Simulation summary

Crystal; System; Functional; Remark; Bader charge on C for defect charge state q = -2 [e]; Bader charge on C for defect charge state q = -3 [e]
cubic CaF₂; C substitutional on F; r2SCAN; this charge state isn't settled; -1.80; -2.23